DFT results

(0001) surface of ruthenium with every fcc hollow occupied by one hydrogen atom, Ga atom (in a molecule with no bond to the surface; bonded to 3 C) of intact adsorbed GaEt3, areal coverage of 0.99 per square nanometer by RPBE ΔSCF on r2SCAN+rVV10 geometries (remark: not checked against measurements; a charge-transfer final state, so the main line may lie higher) => ΔBE Ga 2p3/2 + φ (ref. Ga bonded to 3 C in gaseous GaEt3, φ of the adsorbate-free surface) -1.61 eV
hydroxylated β-Ga2O3(010), with 5.8 terminal OH and 5.8 bridging OH per nm², Ga atom (in C4H10GaO; bonded to O and C, and to 2 O of the surface) of the adsorbed product of the step O-GaEt2* + N2O → O-GaEt(OEt)* + N2 (earlier: GaEt3 binds at O-H and loses Et as C2H6), coverage 0.73 per nm² by HSE06 ΔSCF on r2SCAN+rVV10 geometries (remark: not checked against measurements; the product may have lower forms) => Ga 2p3/2 core-level binding-energy shift relative to Ga bonded to 3 C in gaseous GaEt3 0.27 eV